DFT results

According to r2SCAN+rVV10 shifted to the HSE06 gap, AuBr₇K₂ (space group I4/mmm, tetragonal) has a n(0) of 2.49, an electronic contribution to the dielectric constant of 6.19, a refractive index at 589 nm of 3.52, a Δn(λ → ∞) of 0.287, a Δn at 589 nm of 0.015 and a direct-transition absorption onset at α = 1 × 10⁴ cm⁻¹ of 1.92 eV.
According to r2SCAN shifted to the HSE06 gap + SOC, Ge₃K₂Te₅ (space group C2/m, monoclinic) has a n(0) of 4.06, an electronic contribution to the dielectric constant of 16.5, a refractive index at 589 nm of 3.02, a Δn(λ → ∞) of 2.233, a Δn at 589 nm of 0.764 and a direct-transition absorption onset at α = 1 × 10⁴ cm⁻¹ of 0.39 eV.
According to r2SCAN+rVV10 shifted to the HSE06 gap, C16H10HgN4O2 (space group P-1) has a n(0) of 2.00, an electronic contribution to the dielectric constant of 3.99, a refractive index at 589 nm of 2.14, a Δn(λ → ∞) of 0.738, a Δn at 589 nm of 0.939 and a direct-transition absorption onset at α = 1 × 10⁴ cm⁻¹ of 2.70 eV.
When GeSe2 (phase not stated) is measured, the refractive index is 3.32 (at 589 nm, greatest principal value). According to r2SCAN+rVV10 shifted to the HSE06 gap, GeSe2 (space group Ibam) has a n(0) of 2.47, an electronic contribution to the dielectric constant of 6.08, a refractive index at 589 nm of 2.66, a Δn(λ → ∞) of 0.334, a Δn at 589 nm of 0.351 and a direct-transition absorption onset at α = 1 × 10⁴ cm⁻¹ of 2.65 eV.
According to r2SCAN+rVV10 shifted to the HSE06 gap, CuO₃Se (space group P2₁/m, monoclinic) has a n(0) of 1.94, an electronic contribution to the dielectric constant of 3.77, a refractive index at 589 nm of 1.99, a Δn(λ → ∞) of 0.079, a Δn at 589 nm of 0.081 and a constringence of 23.
According to r2SCAN+U shifted to the HSE06 gap, F₆KMoZn (space group Imma, orthorhombic) has a n(0) of 1.48, an electronic contribution to the dielectric constant of 2.20, a refractive index at 589 nm of 1.49, a Δn(λ → ∞) of 0.021, a Δn at 589 nm of 0.021 and a constringence of 55.
At the r2SCAN+U shifted to the HSE06 gap level, CrLi₂O₄V (space group C2/m, monoclinic) shows a n(0) of 2.07, an electronic contribution to the dielectric constant of 4.27, a refractive index at 589 nm of 2.14, a Δn(λ → ∞) of 0.280, a Δn at 589 nm of 0.389 and a constringence of 13.
At the r2SCAN+rVV10 shifted to the HSE06 gap level, AgAsSe3F6 (space group C2/m) shows a n(0) of 2.03, an electronic contribution to the dielectric constant of 4.11, a refractive index at 589 nm of 2.12, a Δn(λ → ∞) of 0.186, a Δn at 589 nm of 0.210 and a constringence of 13.
According to r2SCAN+rVV10 shifted to the HSE06 gap, Fr₂I₆NaPu (space group Fm-3m, cubic) has a n(0) of 1.82, an electronic contribution to the dielectric constant of 3.32, a refractive index at 589 nm of 1.86, a constringence of 28, a direct-transition absorption onset at α = 1 × 10⁴ cm⁻¹ of 3.37 eV and a calculated onset–gap separation (E_onset − E_gap) of 0.37 eV.
According to r2SCAN shifted to the HSE06 gap + SOC, Ba₄Bi₂S (space group I4/mmm, tetragonal) has a n(0) of 3.25, an electronic contribution to the dielectric constant of 10.5, a refractive index at 589 nm of 3.32, a Δn(λ → ∞) of 0.264, a Δn at 589 nm of 0.262 and a direct-transition absorption onset at α = 1 × 10⁴ cm⁻¹ of 0.71 eV.
According to r2SCAN shifted to the HSE06 gap, BaKO₇Si₂Y (space group P2₁/c, monoclinic) has a n(0) of 1.69, an electronic contribution to the dielectric constant of 2.85, a refractive index at 589 nm of 1.70, a Δn(λ → ∞) of 0.024, a Δn at 589 nm of 0.026 and a constringence of 61.
At the r2SCAN+U+rVV10 shifted to the HSE06 gap level, alpha-MnC₂O₄·2H₂O shows a n(0) of 1.62, an electronic contribution to the dielectric constant of 2.61, a refractive index at 589 nm of 1.63, a Δn(λ → ∞) of 0.261, a Δn at 589 nm of 0.277 and a constringence of 44.
According to r2SCAN+rVV10 shifted to the HSE06 gap, C₁₂H₃₂Er₂O₂₂ (space group P-1, triclinic) has a n(0) of 1.57, an electronic contribution to the dielectric constant of 2.48, a refractive index at 589 nm of 1.59, a Δn(λ → ∞) of 0.038, a Δn at 589 nm of 0.041 and a constringence of 67.
According to r2SCAN shifted to the HSE06 gap, Ta2Rh2GaSb (space group I-42d) has a n(0) of 4.12, an electronic contribution to the dielectric constant of 17.0, a refractive index at 589 nm of 5.33, a Δn(λ → ∞) of 0.004, a Δn at 589 nm of 0.242 and a direct-transition absorption onset at α = 1 × 10⁴ cm⁻¹ of 1.67 eV.
At the r2SCAN+rVV10 shifted to the HSE06 gap level, FNO (space group P2₁2₁2₁, orthorhombic) shows a n(0) of 1.61, an electronic contribution to the dielectric constant of 2.58, a refractive index at 589 nm of 1.64, a Δn(λ → ∞) of 0.267, a Δn at 589 nm of 0.292 and a constringence of 28.
At the r2SCAN shifted to the HSE06 gap level, Fe₂Si₃ (space group P-4c2, tetragonal) shows a n(0) of 4.32, an electronic contribution to the dielectric constant of 18.7, a refractive index at 589 nm of 5.64, a Δn(λ → ∞) of 0.259, a Δn at 589 nm of 0.836 and a direct-transition absorption onset at α = 1 × 10⁴ cm⁻¹ of 1.50 eV.
At the r2SCAN shifted to the HSE06 gap level, O₃SeZn (space group P2₁/c, monoclinic) shows a n(0) of 1.83, an electronic contribution to the dielectric constant of 3.35, a refractive index at 589 nm of 1.86, a Δn(λ → ∞) of 0.124, a Δn at 589 nm of 0.134 and a constringence of 37.
At the r2SCAN shifted to the HSE06 gap level, Nd4B4O11F2 (space group C2/c) shows a n(0) of 1.84, an electronic contribution to the dielectric constant of 3.38, a refractive index at 589 nm of 1.86, a Δn(λ → ∞) of 0.035, a Δn at 589 nm of 0.036 and a constringence of 61.
According to r2SCAN shifted to the HSE06 gap, O₆PaSr₂Yb (space group R-3m, rhombohedral) has a n(0) of 1.79, an electronic contribution to the dielectric constant of 3.21, a refractive index at 589 nm of 1.81, a Δn(λ → ∞) of 0.029, a Δn at 589 nm of 0.030 and a constringence of 63.
According to r2SCAN+rVV10 shifted to the HSE06 gap, MgCdSe2 (space group Cm) has a n(0) of 2.26, an electronic contribution to the dielectric constant of 5.12, a refractive index at 589 nm of 2.41, a Δn(λ → ∞) of 0.016, a Δn at 589 nm of 0.025 and a direct-transition absorption onset at α = 1 × 10⁴ cm⁻¹ of 2.55 eV.
At the r2SCAN+U shifted to the HSE06 gap level, ZnCrP2O7 (space group P21/c) shows a n(0) of 1.68, an electronic contribution to the dielectric constant of 2.81, a refractive index at 589 nm of 1.69, a Δn(λ → ∞) of 0.037, a Δn at 589 nm of 0.039 and a constringence of 64.
At the r2SCAN shifted to the HSE06 gap level, RbHg2ScF8 (space group P-1) shows a n(0) of 1.57, an electronic contribution to the dielectric constant of 2.45, a refractive index at 589 nm of 1.58, a Δn(λ → ∞) of 0.092, a Δn at 589 nm of 0.098 and a constringence of 49.
At the r2SCAN shifted to the HSE06 gap + SOC level, Ca₃Cl₈Pb (space group R-3m, rhombohedral) shows a n(0) of 1.79, an electronic contribution to the dielectric constant of 3.21, a refractive index at 589 nm of 1.83, a Δn(λ → ∞) of 0.073, a Δn at 589 nm of 0.080 and a constringence of 28.
At the r2SCAN+rVV10 shifted to the HSE06 gap level, C10H21NO3 (space group P21) shows a n(0) of 1.59, an electronic contribution to the dielectric constant of 2.51, a refractive index at 589 nm of 1.60, a Δn(λ → ∞) of 0.015, a Δn at 589 nm of 0.015 and a constringence of 74.